Calculated properties

single W adatom on suspended graphene containing a divacancy with its 4 edge atoms alternately replaced by N and O, at the transition state for crossing the sheet by r²SCAN+rVV10 (remark: the spin state depends on the k-mesh) => Hirshfeld moment of W 0.07 μB, net spin moment 0 μB
one W atom on a free-standing octahedral (1T) HfSe2 monolayer missing one Se atom from the upper face and a nearest Se atom from the lower face, at the transition state for crossing the sheet by r²SCAN+rVV10 (remark: the spin state depends on the k-mesh) => Hirshfeld moment of W 0.77 μB, net spin moment 2 μB